Calculations on AlN:B (12.5 cat%), layered hexagonal structure with the layers fixed flat (stress-free, one quasi-random Al42B6N48 cell) with GGA-PBEsol (remark: not checked against measurements) yield a unit-cell dimension a of 3.168 Å and a unit-cell parameter c of 4.393 Å.

Calculations on cubic rocksalt (B1) ZnO with 33.3% magnesium substitution on the cation sublattice (stress-free, one quasi-random Zn32Mg16O48 cell) with LDA (remark: not checked against measurements) yield a unit-cell dimension a of 4.196 Å.

Calculations on cubic rocksalt (B1) Ga₀.₇₅Sc₀.₂₅N with 8.33% gadolinium substitution on the cation sublattice (stress-free, one quasi-random Ga32Sc12Gd4N48 cell) with GGA-PBEsol (remark: not checked against measurements) yield a unit-cell dimension a of 4.379 Å.

Calculations on perovskite (SrHfO₃)_8 containing 1 Hf-site Al and 1 O-site F (lowest arrangement found, stress-free, space group P1, pseudocubic axes a ≤ b ≤ c) with r2SCAN+rVV10 (remark: not checked against measurements) yield a length of lattice vector a of 4.039 Å, a lattice parameter b of 4.041 Å, a c-axis length of 4.057 Å, a volume per formula unit of 66.21 Å3, a mean bridging-anion bond angle between neighbouring octahedra of 160.1 ° and a maximum deviation of the cell angles from 90° of 0.1 °.

With r²SCAN, we obtain for L12 TiPt₃ a length of lattice vector a of 3.921 Å. Measurements on it find a = 3.898 Å (L1_2, 298 K).

With GGA-PBEsol, we obtain for polar orthorhombic (Pca21) HfO₂ with N on 9.38% of the anion sites and compensating vacancies on 4.69% of the O sites (stress-free, Hf32O55N6 cell) (remark: not checked against measurements) a unit-cell dimension a of 5.202 Å, a lattice constant b of 5.027 Å and a unit-cell parameter c of 5.082 Å.

With GGA-PBEsol, we obtain for Mg and Zr co-doped wurtzite GaN (8.33% and 8.33% of cation sites, respectively) ((0001) film at 0% biaxial strain, one quasi-random Ga40Mg4Zr4N48 cell) (remark: not checked against measurements) a unit-cell dimension a of 3.237 Å and a unit-cell parameter c of 5.201 Å.

With LDA, we obtain for rs-MgO (16-f.u. supercell, 1 Mg replaced with Be) ((001) film at -2% biaxial strain, space group Cm, pseudocubic axes a ≤ b) (remark: not checked against measurements) a length of lattice vector a of 4.064 Å, a lattice parameter b of 4.064 Å, a c-axis length of 4.199 Å, a volume per formula unit of 17.33 Å3 and a maximum deviation of the cell angles from 90° of 0.2 °.